| Crystal | System | Method | Remark | E_kin,n of the outgoing fragment at 102.57 fs [eV] | E_kin,n of the outgoing fragment at 124.96 fs [eV] | E_kin,n of the outgoing fragment at 147.2 fs [eV] | E_kin,n of the outgoing fragment at 171.47 fs [eV] | E_kin,n of the outgoing fragment at 198.63 fs [eV] | E_kin,n of the outgoing fragment at 227.11 fs [eV] |
|---|---|---|---|---|---|---|---|---|---|
| amorphous HfO₂ with an OH surface density of 6.7 per nm² | recoil ejection of Hf(OH) from the surface, single trajectory, 21.96 eV kick to the whole Hf(OH) group along the outward normal (5 Hf-O surface bonds, Hf 3.64 Å below the topmost atom), 1.19 nm² cell at 0 K, fragment taken as the kicked atoms with the ligands they carried, less any lost on the way | r2SCAN molecular dynamics | may be off, as the trajectory didn't conserve energy well; a learned potential made the glass | 5.76 | 4.94 | 4.63 | 3.92 | 3.25 | 2.71 |